DFT results

| Compound | Space group | System | Functional | Remark | Surface energy [J/m2] |
|---|---|---|---|---|---|
| HfRuSi | Pnma | (010) surface plane, 4.0 Å film | mBEEF | doubtful: it includes the strain energy of another functional's geometry | 2.47 |